Simulation summary

r2SCAN+rVV10 predicts that H/Al(111) with 10.9 H atoms nm⁻² adsorbed on the originally clean surface (lateral cell area of 0.83 nm²) (remark: a rebuilt layer, which a real surface needn't reach; from a provisional projection) has an average ICOHP of the intact Al–Al back bonds before surface modification, for a lifted surface Al that binds 4 added H of -2.21 eV and a modified-surface mean ICOHP for the intact backbonds to Al at a lifted surface Al atom that binds 4 of the introduced H atoms of -0.74 eV.